Calculated properties

Q: What does LDA give for cubic MnNiS<sub>2</sub> (Fd-3m, cubic)?
A: The calculated band gap is 0.00 eV.

Q: What does vdW-DF give for orthorhombic ordered PdIn<sub>0.5</sub>Al<sub>1.5</sub> (Fmm2, orthorhombic) (on the lattice of Cu2InAl3)?
A: The calculated band gap is 0.00 eV.

Task: estimate the PW91 result for rhombohedral TiFeO<sub>3</sub> (R3c, rhombohedral).
Answer: calculated band gap 0.00 eV

Q: What does r²SCAN give for tetragonal Cs<sub>2</sub>PdCl<sub>4</sub> (P4/mmm, tetragonal)?
A: The calculated band gap is 1.99 eV.